DFT results

* reaction ZrClBr$_{3}$(g) + e⁻ → ZrBr$_{3}$⁺(g) + Cl(g) + 2e⁻: ωB97M-V//ωB97X-D3(BJ) (remark: not checked against measurements) thermochemical threshold energy at 0 K 12.58 eV
* the gas-phase dissociative ionization e⁻ + C2H3Cl → C2H3 + Cl⁺ + 2 e⁻, parent molecule: chloroethylene: ωB97M-V//ωB97X-D3(BJ) thermochemical threshold energy at 0 K 17.06 eV
* defective α-AlF$_{3}$(01$\bar{1}$2) surface with one AlF$_{3}$ added as an ad-unit, reaction Al(CH3)* + F* + CH4(g) → Al(CH3)2* + HF(g) at the added Al atom (originally bonded to 5 F), cell area 1.92 nm²: HSE06-D3(BJ)//r²SCAN+rVV10 (remark: not checked against measurements) reaction energy of the ligand's uptake 2.25 eV
* Sc6Pb5 (Ibam), r2SCAN structure, axes c < a < b: PBEsol product ρλ of resistivity and mean free path (constant mean free path, along a) 41.4 ×10⁻¹⁶ Ω m², product ρλ of resistivity and mean free path (constant mean free path, along b) 41.5 ×10⁻¹⁶ Ω m², product ρλ of resistivity and mean free path (constant mean free path, along c) 40.6 ×10⁻¹⁶ Ω m², product ρλ of resistivity and mean free path (constant mean free path, from the conductivity's mean over directions) 41.2 ×10⁻¹⁶ Ω m²
* amorphous In-Ga-Zn-O (In:Ga:Zn = 1:1:2), O atom (bonded to 2 In and 2 Zn; 3.54 Å from the defect) at interstitial H (charge +1; as a hydroxyl; nearest metals Ga at 2.4 Å, Zn at 2.5 Å, Zn at 2.6 Å, Zn at 2.8 Å and Ga at 2.9 Å): LAK on r²SCAN geometries (remark: such values missed their lab check; a learned potential made the glass) quadrupole coupling C_Q of ¹⁷O 3.85 MHz
* HCl on the Si-precovered (4.8 atoms nm⁻²), Si-terminated tetragonal MoSi$_{2}$(112) surface, A = 1.24 nm²: rev-vdW-DF2 (remark: this method missed its lab check on clean surfaces) adsorption energy (negative if bound) -0.35 eV, change in adsorption energy from the clean surface (positive if weaker) -0.08 eV
* aluminum antimonide (AlSb) (F$\bar{4}$3m), slip by 1/2[1$\bar{1}$0] on the (111) plane, shuffle plane, n-type with a carrier density of 2×10²⁰ cm⁻³: r2SCAN (remark: not checked against measurements) unstable stacking fault energy (also relaxed sideways) 869 mJ/m², fraction of the slip at the energy's maximum (also relaxed sideways) 0.5
* CF$_{3}$CF=CHF(g) dissociating to CF$_{3}$CCHF(g) and F(g), parent molecule: (Z)-1,2,3,3,3-pentafluoropropene: PBE0-D3(BJ)//ωB97X-D3(BJ) (remark: not checked against measurements) bond dissociation energy at 0 K 5.12 eV